DFT results

We ran r2SCAN+rVV10 on PdAg2Cl5 (Cmcm, no. 63) and found that its electric field gradient V_zz at Ag is 6.73 ×10²¹ V/m² and its η_Q(Ag) is 0.17.
When AlDyGe (Cmcm, no. 63) is calculated with r2SCAN, the mean Bader charge on dysprosium atoms is 1.44 e, the mean Bader charge on aluminum atoms is 0.59 e and the mean Bader charge on germanium atoms is -2.03 e.
When K3PuO4(OH)2·2H2O (P21/c, no. 14) is calculated with r2SCAN+U, the distance between the nearest oxygen and hydrogen atoms is 0.97 Å, the distance between the nearest plutonium and oxygen atoms is 1.86 Å and the distance between the nearest potassium and oxygen atoms is 2.70 Å.
When PdCs2Cl2F2 (Cmmm, no. 65) is calculated with r2SCAN+rVV10 shifted to the HSE06 gap, the n_a(589 nm) is 1.85, the b-axis refractive index at 589 nm is 1.67 and the real part of the refractive index for E ∥ c at 589 nm is 1.63.
We ran r2SCAN+U on Fe3LiO4 (P-1, no. 2) and found that its mean Bader charge on lithium atoms is 0.90 e, its mean Bader charge on iron atoms is 1.58 e and its mean Bader charge on oxygen atoms is -1.41 e.
We ran r2SCAN on Zr6SbN (R-3) and found that its distance between the nearest zirconium and nitrogen atoms is 2.25 Å and its distance between the nearest zirconium and antimony atoms is 3.11 Å.
We ran HSE06 on FeNiTe2 (P-4m2, no. 115) and found that its calculated smallest direct gap is 1.17 eV.
When Co4Y3B4C3 (I4/mmm, no. 139) is calculated with r2SCAN, the elastic constant C11 is 299 GPa, the elastic constant C12 is 134 GPa, the elastic constant C13 is 98.0 GPa, the elastic constant C33 is 291 GPa, the elastic constant C44 is 67.5 GPa and the elastic constant C66 is 143 GPa.
When InPt3Sb2 (Cmcm, no. 63) is calculated with r2SCAN, the interband part of Im ε(ω) at a photon energy of 3 eV is 8.6 and the interband part of Im ε(ω) at a photon energy of 5 eV is 8.2.
We ran r2SCAN+U on V2TiScO6 (R3, no. 146) and found that its Neel temperature is 78 K, its magnetic ordering temperature in the mean-field approximation is 131 K, its asymptotic Curie temperature is 39 K, its magnon bandwidth is 68 meV, its highest magnon speed is 4.9 km s⁻¹ and its lowest spin-wave speed c_min is 3.6 km s⁻¹.
When Y3Si2O6Cl5 (C2/m, no. 12) is calculated with r2SCAN with spin–orbit coupling, the valence-band spin-splitting energy is 0.00 meV, the valence-band spin-splitting coefficient α is 0.00 eV Å, the conduction band spin-splitting energy is 0.00 meV and the conduction-band spin-splitting constant α is 0.00 eV Å.
We ran r2SCAN+rVV10 on Am2TlI6 (P-31m, no. 162) and found that its DOS(E_F) (with SOC) is 1.27 per eV per atom.
When BaYbCdP2 (Cmc21) is calculated with r2SCAN+rVV10, the average volume per atom is 25.6 Å³ per atom.
We ran r2SCAN on RhZr3O (Cmcm, no. 63) and found that its R(450 nm) is 49 %, its R(550 nm) is 53 %, its R(633 nm) is 55 % and its R(650 nm) is 55 %.
We ran r2SCAN on Pt4PdSr2Sb3 (P-4m2, no. 115) and found that its free-carrier plasma frequency is 4.14 eV, its √⟨v_F²⟩ is 5.41 ×10⁵ m/s, its ρλ is 16.1 ×10⁻¹⁶ Ω m², its lowest plasma frequency ω_p is 2.99 eV, its maximum Drude plasma frequency is 4.61 eV and its best-axis ρλ is 13.3 ×10⁻¹⁶ Ω m².
When C17H40N8O10 (C2) is calculated with r2SCAN+rVV10 shifted to the HSE06 gap, the photon energy hν at the 1 per micron onset of direct absorption is 6.58 eV, the calculated absorption edge offset above E_g is 0.29 eV, the photon energy hν at the 10 per micron onset of direct absorption is 7.08 eV, the direct absorption coefficient at 589 nm is 0.00 per μm and the η_max of an ideal 0.5 μm thick solar cell (direct transitions only) is 0.0 %.